First-principles data

Crystal & Symmetry & System & expt. & Functional & Remark & E_vac − E_CBM [eV] \\
\hline
karelianite (V₂O₃) & - & (10-11) surface plane, 6.0 Å film & - & HSE12 & doubtful: this k-mesh is coarse for a metal & 4.00 \\
AsP & P2₁/m & ultrathin sheet, 2 layers & - & MS1 & - & 4.14 \\
(101) Cs₂TeCl₄I₂ surface & I4/mmm & 6.3 Å film & - & DFT (LDA) & - & 3.76 \\
(010) YSeO₃F surface & P2₁/m & 3.5 Å film & - & DFT (r2SCAN) & - & 2.33 \\
(010) Rb₂PdO₂ surface & Cmc2₁ & 5.6 Å film & - & DFT-PBEsol & - & 0.69 \\
Cd3Hg2SeTe4 & R3m & (11-20) surface, 9.1 Å film & - & N12-SX & - & 3.71 \\
Hf₃PtS₈ & - & neutral vacant S site (site 2 of 4) in a sheet, 36-atom cell & - & HISS & - & 4.67 \\
(010) CsHgBrI₂ surface & P2₁/m & 10.1 Å film & - & hybrid DFT (HSE06) & - & 3.39 \\
W2S3Te & P2/m & sheet, 2 layers & - & rev-vdW-DF2 & - & 4.43 \\
Pt₃TeS₅ & - & ultrathin sheet & - & r2SCAN+D3(BJ)-ATM+SOC & doubtful & 4.23 \\
(100) Li₂InSbSe₄ surface & I-4m2 & 5.6 Å film & - & DFT-PBEsol & - & 4.28 \\
(001) Ca₂SiO₄ surface & C2/c & 8.9 Å film & - & SG4 & - & 2.25 \\
(100) SrGaAlSe₄ surface & P4/nbm & 7.7 Å film & - & TASK & - & 3.01 \\
(110) CdZnTe₂ surface & Pmc2₁ & 3.8 Å film & - & DFT (r2SCAN) & - & 3.24 \\
(001) CuP₂ surface & P2₁/c & 13.7 Å film & - & PBEsol+D3(BJ) & - & 5.20 \\
Mo2SeTe3 & C2/m & sheet, 1 layer & - & vdW-DF-C09 & doubtful & 3.76 \\
(100) K₂MgH₄ surface & I4/mmm & 10.0 Å film & - & PBEsol+D3(BJ) & - & 0.92 \\
RbLaSe2 & R-3m & (11-20) surface, 13.2 Å film & - & r2SCAN+D3(BJ) & - & 2.06 \\
SrMg2O3 & Immm & (100) surface, 5.0 Å film & - & HISS+SOC & - & 2.06 \\
(010) Zn₂SiF₈ surface & C2/m & 9.7 Å film & - & DFT (r2SCAN) & - & 4.37 \\
(110) SnS₂ surface & I-42d & 10.1 Å film & SnS2 (P-3m1): electron affinity = 4.2 eV & DFT-PBEsol & - & 4.95 \\
(110) InGaNAs surface & Pmc2₁ & 9.9 Å film & - & DFT (LDA) & - & 4.71 \\
BaInTaO₅ & - & (110)-oriented slab, about 11 Å thick (on the ordered crystal's own axes), with Pb for the outermost Ba & - & WC & - & 3.55 \\
LuH2Br & R-3m & sheet, 2 layers & - & BEEF-vdW & - & 3.39 \\
YZnPS & - & ultrathin sheet & - & HISS & - & 4.81 \\
(110) ZnTiO₃ surface & P-1 & 11.7 Å film & - & DFT (LDA) & - & 3.36 \\
Bi₅SbSe₃Te₆ & - & neutral vacant Te site (site 5 of 6) in a sheet, 30-atom cell & - & mTASK & doubtful & 4.00 \\
SiAs₂ & - & neutral vacant Si site (site 2 of 2) in a sheet, 48-atom cell & - & DFT (r2SCAN) & - & 5.08 \\
(100) Na₂TlPS₄ surface & I-42m & 10.6 Å film & - & hybrid DFT (HSE06) & - & 2.84 \\
Be₂H₃BO₅ & P1 & ultrathin sheet, 1 layer & - & optPBE-vdW & doubtful & 1.69 \\
(110) GaVO₄ surface & Cmcm & 4.6 Å film & - & r2SCAN+rVV10 & - & 6.11 \\
Ga3P2As & Cc & (010) surface, 5.8 Å film & - & DFT (r2SCAN) & - & 4.88 \\